First-principles data

We ran r²SCAN on Ba1 Bi2 Ca1 Zn1 in Cmc2<sub>1</sub>, orthorhombic (ε<sub>biax</sub> = +1% in the (001) plane) (remark: without LO-TO splitting) and found that its ω<sub>max</sub>(Γ) is 214 cm-1.

We ran Stillinger-Weber (force field) on Cd6ZnTe7 in R3m (remark: without LO-TO splitting) and found that its ω<sub>max</sub>(Γ) is 259 cm-1.

We ran SevenNet-l3i5 (machine-learned potential) on Ba2 Nb2 O7 in C2/m, monoclinic (at a pressure of 16 GPa) (remark: without LO-TO splitting) and found that its ω<sub>max</sub>(Γ) is 829 cm-1.

When Al2 Ga1 P3 in P3m1, trigonal (ε<sub>biax</sub> = -2.4% in the (0001) plane) is calculated with r²SCAN (remark: without LO-TO splitting), the ω<sub>max</sub>(Γ) is 465 cm-1.

When ZrV3 in Fm-3m (on the lattice of TiV3) is calculated with HSE06 (remark: without LO-TO splitting), the ω<sub>max</sub>(Γ) is 282 cm-1.

When Cd3 S1 Se1 Te1 in P3m1, trigonal is calculated with PET-OMat-S (machine-learned potential) (remark: without LO-TO splitting), the ω<sub>max</sub>(Γ) is 196 cm-1.

We ran PBEsol on Ni3 Si1 in I4/mmm, tetragonal (with the lattice vectors of Ni<sub>3</sub>Ge) (remark: without LO-TO splitting) and found that its ω<sub>max</sub>(Γ) is 291 cm-1.

We ran PBEsol on K1 Li1 Mg1 Te2 in P3m1, trigonal (remark: without LO-TO splitting) and found that its ω<sub>max</sub>(Γ) is 311 cm-1.

We ran PBEsol on Ir7 Rh1 in Fm-3m, cubic (remark: without LO-TO splitting) and found that its ω<sub>max</sub>(Γ) is 222 cm-1.

When RbBiSTe in R3m is calculated with PBEsol (remark: without LO-TO splitting), the ω<sub>max</sub>(Γ) is 205 cm-1.

When Ti3Mo3Ge2Si in P-62m is calculated with r²SCAN (remark: without LO-TO splitting), the ω<sub>max</sub>(Γ) is 450 cm-1.

We ran PET-OMAD-S+D3(BJ) (machine-learned potential) on ordered Mg<sub>0.25</sub>Cd<sub>0.25</sub>Hg<sub>0.5</sub>Se in I-42m, tetragonal ([100] axis strained uniaxially by +1.6%) (remark: without LO-TO splitting) and found that its ω<sub>max</sub>(Γ) is 290 cm-1.